At the r2SCAN with spin-orbit coupling level, La<sub>2</sub>ThSnS<sub>3</sub> (space group Cc, No. 9) shows a spin splitting at the valence edge in r2SCAN of 41 meV, a spin splitting at the conduction edge in r2SCAN of 12 meV, a Rashba coefficient of the conduction edge in r2SCAN of 0.14 eV Å, a share of the conduction edge's spins on one axis in r2SCAN of 67 % and an overall share of the conduction edge's spins on one axis in r2SCAN of 67 %. According to r2SCAN with spin-orbit coupling, HgAuSCl (space group Pbcm) has a spin splitting at the valence edge in r2SCAN of 0.000 meV, a Rashba coefficient of the valence edge in r2SCAN of 0.00 eV Å, a spin splitting at the conduction edge in r2SCAN of 0.000 meV, a Rashba coefficient of the conduction edge in r2SCAN of 0.00 eV Å and a valley splitting of the valence edge in r2SCAN of 0.000 meV. According to r2SCAN with spin-orbit coupling, CuHgSeI (space group Pmma, No. 51) has a spin splitting at the valence edge in r2SCAN of 0.000 meV, a Rashba coefficient of the valence edge in r2SCAN of 0.00 eV Å, a spin splitting at the conduction edge in r2SCAN of 0.000 meV, a Rashba coefficient of the conduction edge in r2SCAN of 0.00 eV Å and a valley splitting of the valence edge in r2SCAN of 0.000 meV. According to r2SCAN with spin-orbit coupling, ordered Y<sub>2</sub>GeBr<sub>0.5</sub>Cl<sub>1.5</sub> (space group R3m, No. 160) has a spin splitting at the valence edge in r2SCAN of 0.000 meV, a Rashba coefficient of the valence edge in r2SCAN of 0.00 eV Å, a spin splitting at the conduction edge in r2SCAN of 0.000 meV, a Rashba coefficient of the conduction edge in r2SCAN of 0.02 eV Å and a valley splitting of the valence edge in r2SCAN of 0.000 meV. According to r2SCAN with spin-orbit coupling, SrAu<sub>2</sub>S<sub>2</sub> (space group I4<sub>1</sub>/amd, No. 141) has a spin splitting at the valence edge in r2SCAN of 0.000 meV, a Rashba coefficient of the valence edge in r2SCAN of 0.00 eV Å, a spin splitting at the conduction edge in r2SCAN of 0.000 meV, a Rashba coefficient of the conduction edge in r2SCAN of 0.00 eV Å and a valley splitting of the valence edge in r2SCAN of 0.000 meV. According to r2SCAN with spin-orbit coupling, TlHg4F5 (space group P4/nmm) has a spin splitting at the valence edge in r2SCAN of 0.000 meV, a Rashba coefficient of the valence edge in r2SCAN of 0.00 eV Å, a spin splitting at the conduction edge in r2SCAN of 0.000 meV, a Rashba coefficient of the conduction edge in r2SCAN of 0.00 eV Å and a valley splitting of the valence edge in r2SCAN of 0.000 meV. At the r2SCAN with spin-orbit coupling level, Cs<sub>3</sub>PtF (space group R-3c, No. 167) shows a spin splitting at the valence edge in r2SCAN of 0.000 meV, a Rashba coefficient of the valence edge in r2SCAN of 0.00 eV Å, a spin splitting at the conduction edge in r2SCAN of 0.000 meV, a Rashba coefficient of the conduction edge in r2SCAN of 0.00 eV Å and a valley splitting of the valence edge in r2SCAN of 0.000 meV. At the r2SCAN with spin-orbit coupling level, plumbous oxide (space group R3, No. 146) shows a spin splitting at the valence edge in r2SCAN of 23 meV, a Rashba coefficient of the valence edge in r2SCAN of 0.20 eV Å, a share of the valence edge's spins on one axis in r2SCAN of 42 %, an overall share of the valence edge's spins on one axis in r2SCAN of 42 % and a spin splitting at the conduction edge in r2SCAN of 170 meV. At the r2SCAN with spin-orbit coupling level, LaBi<sub>3</sub>O<sub>2</sub>Se<sub>4</sub> (space group R3m, No. 160) shows a spin splitting at the valence edge in r2SCAN of 3 meV, a Rashba coefficient of the valence edge in r2SCAN of 0.32 eV Å, a share of the valence edge's spins on one axis in r2SCAN of 50 %, an overall share of the valence edge's spins on one axis in r2SCAN of 50 % and a spin splitting at the conduction edge in r2SCAN of 18 meV. According to r2SCAN with spin-orbit coupling, Ag<sub>2</sub>BiTeI<sub>3</sub> (space group Pm, No. 6) has a spin splitting at the valence edge in r2SCAN of 10 meV, a Rashba coefficient of the valence edge in r2SCAN of 0.34 eV Å, a share of the valence edge's spins on one axis in r2SCAN of 78 %, an overall share of the valence edge's spins on one axis in r2SCAN of 66 % and a spin splitting at the conduction edge in r2SCAN of 125 meV. According to r2SCAN with spin-orbit coupling, CsBaBr3 (space group Cmcm) has a spin splitting at the valence edge in r2SCAN of 0.000 meV, a Rashba coefficient of the valence edge in r2SCAN of 0.00 eV Å, a spin splitting at the conduction edge in r2SCAN of 0.000 meV, a Rashba coefficient of the conduction edge in r2SCAN of 0.00 eV Å and a valley splitting of the valence edge in r2SCAN of 0.000 meV. According to r2SCAN with spin-orbit coupling, CsICl (space group I4/mmm, No. 139) has a spin splitting at the valence edge in r2SCAN of 0.000 meV, a Rashba coefficient of the valence edge in r2SCAN of 0.00 eV Å, a spin splitting at the conduction edge in r2SCAN of 0.000 meV, a Rashba coefficient of the conduction edge in r2SCAN of 0.00 eV Å and a valley splitting of the valence edge in r2SCAN of 0.000 meV.